With RPBE//rev-vdW-DF2, we obtain for H2O2* → 2 OH* on Cp-precovered Ir(111) (1.9 Cp/nm²) (simulation cell of 1.61 nm² in the surface plane) (remark: the layer has a lower arrangement that the search missed; the reactant is unbound in this method, so this means little; the top lies below the separated reactants or products) a reaction barrier measured from the adsorbed reactant of -0.07 eV.
With RPBE//rev-vdW-DF2, we obtain for the dissociation of adsorbed NHN into adsorbed N2 and H on Rh(100) a reaction barrier measured from the adsorbed reactant of 0.86 eV.
Calculations on the reaction Ru(C2H5)Cp(CO)2* → RuCp(CO)2* + C2H5* on Ru(10-15) precovered with 8.9 NH per nm² (simulation cell of 1.69 nm² in the surface plane) with r2SCAN+rVV10//rev-vdW-DF2 (remark: the same calculation in rev-vdW-DF2 missed its lab check on clean surfaces' barriers) yield a reaction barrier measured from the adsorbed reactant of 1.67 eV and an E_a,app (from the gas-phase reactant) of -0.38 eV.
Calculations on the reaction Zr(CH3O)(MeCp)2(CH3)* → Zr(CH3O)(MeCp)2* + CH3* on Al-terminated D023-ZrAl3(110) with rev-vdW-DF2 (remark: this method missed its lab check) yield a reaction barrier measured from the adsorbed reactant of 0.44 eV and an E_a,app (from the gas-phase reactant) of -0.87 eV.